gallium germanium telluride (space group No. 164) | r2SCAN+rVV10 | density 5.41 g/cm³ | energy above competing phases 0 meV/atom | cohesive energy 3.48 eV/atom; vs measured: GaGeTe (rhombohedral, R-3m): density 5.46 g/cm³ (calculated from lattice parameters, X-ray)
LaCdAsO (space group No. 129) | DD-r2SCANH with spin-orbit coupling | excess of the least direct gap over the band gap by DD-r2SCANH 0.00 eV
Cs2CuFeCl6 (space group Imm2) | DFT (r2SCAN) | volume 27 Å³/atom
Cs5Bi3B2S10 (space group No. 10), gap: HSE06, wavelength: 589, thickness: 500 | r2SCAN+rVV10 | calculated Kane energy of the transition across the least direct gap 0.43 eV
PtSnI6 (space group No. 146) | vdW-DF2 | formation energy -0.3 eV/atom
LuAcS3 (space group Cmcm), gap: HSE06, wavelength: 589, thickness: 500 | an independent-particle absorption spectrum (r2SCAN+rVV10, shifted to HSE06's gap) | calculated height of the onset of absorption above the band gap 1.09 eV | spread of the onset of absorption between polarisations 0.07 eV | absorption coefficient at 589 nm 0.00 per μm | limiting solar efficiency of a film 500 nm thick 4.6 % | refractive index at 589 nm 2.61 | birefringence at 589 nm 0.062
SnAsPS (space group No. 31) | r2SCAN+rVV10 | density 4.63 g/cm³ | energy above competing phases 48 meV/atom | cohesive energy 3.50 eV/atom
Mg4CdTe5 (space group R3m) | DFT (r2SCAN) | formation energy -1.0 eV/atom
InSnGeTe (space group No. 166) | r2SCAN+rVV10 | volume 32 Å³/atom
chalcopyrite AgInSe2 (space group I-42d) | HISS | calculated band gap by HISS 1.31 eV | calculated excess of the least direct gap over the band gap by HISS 0.00 eV; vs measured: band gap 1.18 eV
Cs2KLiCl4 (space group I-42d) | r2SCAN+rVV10 | density 2.94 g/cm³ | energy above competing phases 89 meV/atom | cohesive energy 3.36 eV/atom
Na5P3S10 (space group No. 5) | hybrid DFT (HSE06) | calculated least direct gap 3.28 eV
Ba4O3(OH)2 (space group No. 164) | r2SCAN+rVV10 | volume 18 Å³/atom
Ti7In2B10 (space group P-6m2) | DFT (PBE) | net magnetic moment 0.0 μB/atom
KCoO2 (space group I-4) | r2SCAN+U | net magnetic moment 0.0 μB/atom
VPoCl6 (space group No. 146) | r2SCAN+U | calculated band gap 1.9 eV
NaCu3O4 (space group P4/mmm) | DFT (r2SCAN) | formation energy -0.9 eV/atom
Be2Ga2O5 (space group No. 20) | DFT (r2SCAN) | density 5.05 g/cm³ | cohesive energy 5.39 eV/atom
ScBC (space group P63/mmc) | DFT (r2SCAN) | shear modulus 224 GPa | Young's modulus 509 GPa
AgMo2O6 (space group Pmmn) | DFT (r2SCAN) | formation energy -1.8 eV/atom
BaOs2O6 (space group No. 162), temperature: 1600 | PET-OMat | mean linear thermal expansion from 300 K to 1600 K in dynamics under a universal potential 7.2 10⁻⁶/K | largest less least expansion among the cell's axes, from 300 K to 1600 K, in dynamics under a universal potential 31.3 10⁻⁶/K
CrP2O7 (space group No. 4) | r2SCAN+rVV10 | volume 12 Å³/atom
MnFeSi (space group P-62m) | DFT (r2SCAN) | largest atomic moment 3.16 μB | magnetisation 1.60 T | size of the spin polarisation at Fermi level 55 % | lead of parallel spins over the best other order 74 meV per magnetic atom
Ca4MgO5 (space group No. 8), without spin polarization | r2SCAN+U | density 3.36 g/cm³